HSE06 gives SnCd₂Cs₂Te₄ in C2/m a volume of 39.0 Å³/atom. HSE06 gives mercury at the gallium position (5-fold site) in Al₄Ga₃CuCa₂ in C222 (1 in 9) a density of states within about 0.4 eV of the Fermi level of 0.217 states/eV per atom. MACE-MPA-0 (machine-learned potential) predicts that iron at the palladium position in PdTa₂S₆ in C2/m (1 in 5) (remark: doubtful: it includes the strain energy of another functional's geometry) has a substitution energy of 0.46 eV. HISS gives neutral calcium on the rhodium site in RhCa₂N₂ in I4/mmm (25-atom cell) (remark: doubtful: the cells may be in different spin or electronic states, so their differences needn't come from the stated change) a density of states within about 0.4 eV of the Fermi level of 0.314 states/eV per atom. r²SCAN predicts that TaVO₄(001) in P2₁/c (10.0 Å film) has an electron affinity of 4.44 eV. r²SCAN predicts that the (11-20) surface of NaLuSe2 in R-3m (10.0 Å film) has an ionization energy of 4.92 eV. AM05 predicts that arsenic at the silicon position in AlPdCaSi₂ in I4̄m2 (1 in 18) (remark: doubtful: it includes the strain energy of another functional's geometry) has a substitution energy of 0.20 eV. PBEsol gives a neutral molybdenum monovacancy in NiPdPtMo in P4mm (32-atom cell) a density of states within about 0.4 eV of the Fermi level of 0.954 states/eV per atom. r²SCAN+D4 predicts that a neutral arsenic monovacancy (site 1 of 3) in In₆PAs₅ in R3 (24-atom cell) has a calculated widest gap near the Fermi level of 0.236 eV and a calculated gap between filled and empty levels of 0.000 eV. r²SCAN predicts that Al₈Ni₄Ca in C2/m has a lattice constant a of 9.938 Å, a lattice constant b of 8.559 Å and a lattice constant c of 5.050 Å. HISS predicts that CoCaSb₂(100) in P4/nmm (8.5 Å film) has a work function of 4.26 eV. SevenNet-l3i5 (machine-learned potential) gives SnCuAg₂Se₄ in I4̄2m a lowest optical phonon at the zone centre (negative if imaginary) of 31.39 cm⁻¹. r²SCAN predicts that a (112̄0)-cut slab of TaLaSi₃ (about 9 Å thick (on the ordered crystal's own axes), with Sn for the outermost Si) has a calculated band gap of 0.00 eV. rev-vdW-DF2 gives Ta substituting for Ca (next to 6 Ge) in CaInGe in P63/mmc (6.25% Ta) a density of states within about 0.4 eV of the Fermi level of 0.325 states/eV per atom. PBEsol predicts that hafnium at the titanium position in WTa₆Ti in Pm3̄ (1 in 4) has a density of states within about 0.4 eV of the Fermi level of 1.022 states/eV per atom. MACE-MPA-0 (machine-learned potential) gives neutral chromium on the palladium site in Au₄Pd₄Cr in I4/mmm (27-atom cell, from the pure elements) (remark: not the ground state) a defect formation energy of 0.48 eV.